single gas-phase pair of neutral Se and Mo atoms, head-on impact, CM-frame energies, lowest electronic state obtained / scalar-relativistic Hartree-Fock (remark: not checked against measurements) / turning-point distance for a collision energy of 1 eV 2.006 angstrom / turning-point distance for a collision energy of 3 eV 1.878 angstrom / turning-point distance for a collision energy of 10 eV 1.665 angstrom / turning-point distance for a collision energy of 30 eV 1.424 angstrom / turning-point distance for a collision energy of 100 eV 1.138 angstrom / turning-point distance for a collision energy of 300 eV 0.876 angstrom
CuCl2 (001) surface, reaction Cu* + Cl* + HI(g) → CuI* + HCl(g) at a top Cu atom (originally bonded to 4 Cl), A = 1.67 nm² per surface cell / RPBE//r2SCAN+rVV10 (remark: not checked against measurements; a lower magnetic state may exist; its electronic state is in doubt) / reaction energy of the ligand's uptake -0.08 eV
amorphous Ga-Zn oxide (Ga:Zn = 5:1), Ga atom (bonded to 4 O; to 5 O without the defect; 2.61 Å from the defect) at interstitial H (charge -1; as a hydroxyl; nearest metals Ga at 2.5 Å, Ga at 2.6 Å, Ga at 2.6 Å, Ga at 2.7 Å and Ga at 2.8 Å) / LAK on r2SCAN geometries (remark: such values missed their lab check; a learned potential made the glass; metals trap two of the electrons, and in HSE06 such forms are almost never as stable as charge +1) / ⁷¹Ga quadrupolar coupling constant C_Q -20.3 MHz
monoclinic Ga2O3, Ga-site Mn (Mn_Ga), charge 0, spin 2, on the Ga site with 6 O at a mean 2.00 Å, about C1 symmetry, nucleus: Ga with 6 O at 1.90 to 2.13 Å, 3.06 Å from the atom with the most spin / r2SCAN on HSE06 geometries (remark: the isotropic part lacks core polarization; in a test radical the isotropic part was over 25% off the all-electron value) / isotropic hyperfine parameter a(⁶⁹Ga) 11.6 MHz / dipolar hyperfine coupling T(⁶⁹Ga) (A∥ = A_iso + 2T) 0.67 MHz
lone copper adatom on a pseudomorphic Co monolayer film on Ru(0001) / RPBE (remark: not checked against measurements; the program warned about an electronic state; the added element's arrangement is assumed) / surface migration energy by the hopping mechanism, easiest direction 0.078 eV
diamond cubic Si, complex formed by a Si vacancy and substitutional B (Vac_Si–B_Si), spin state with total moment 1 μB for defect charge 0 and 2 μB for defect charge -1 / r²SCAN (remark: the spin is unsure; this method missed its lab check) / E(0/-) - E_VBM 0.51 eV / E_CBM - E(0/-) 0.26 eV
otherwise clean GaAs(001)-β2(2×4), reaction C2H5* → C2H5(g) (desorption of a radical) at a surface Ga atom at the trench's edge, a neighbouring As bears nothing, 2.55 nm² cell / r2SCAN+rVV10 (remark: not checked against measurements) / desorption energy 1.44 eV
OH/H-terminated Ge(100)-(2×1) (one of each per dimer, all OH on the same side of the dimer row), band of the Ge-H stretch of GeH bonded to three Ge (one mode per cell) at the reacting site after the step O-H* + MoO2Cl2 → O-MoO2Cl* + HCl, A_cell = 1.3 nm² / rev-vdW-DF2 (remark: the product may have lower forms) / harmonic vibrational frequency 2007 cm^-1